| Compound | Case | Functional | Remark | Apparent activation energy relative to the separated reactants [eV] | Surface reaction barrier starting from the adsorbed state [eV] | ETS(inhibited) − ETS(uninhibited), each at its best site [eV] | ΔE, separated reactants → adsorbed products [eV] |
|---|---|---|---|---|---|---|---|
| clean tungsten (110) surface | reaction HfCpCl3 → C5H4Cl3Hf* + H* (by C-H scission; HfCpCl3 = trichloro(cyclopentadienyl)hafnium) at a full inhibitor layer of butanethiol (bound by BuSH → C4H9* + S* + ½ H2; 2.7 per nm²), A = 1.48 nm² per cell | r2SCAN+rVV10 | not checked against measurements; the inhibitors move aside, over an unknown barrier | 0.44 | 1.21 | 3.34 | -0.58 |